First-principles data

With r2SCAN on HSE06 geometries, we obtain for Zr on Al's site next to Zr on Al's site in wurtzite AlN [P63mc] (charge -1, spin 1/2, about Cs symmetry, nucleus: N with 3 Al at 1.87 to 1.88 Å and 2 Zr at 2.17 to 2.62 Å, 2.62 Å from the atom with the most spin) (remark: in a test radical the isotropic part was over 25% off the all-electron value) a ¹⁴N isotropic hyperfine coupling constant of 1.02 MHz and a ¹⁴N dipolar HFCC A_dip (A∥ = A_iso + 2A_dip) of 1.53 MHz.